- Cd5SSe2Te2 in R3m, rhombohedral: HSE06 volume 24.4 Å³/atom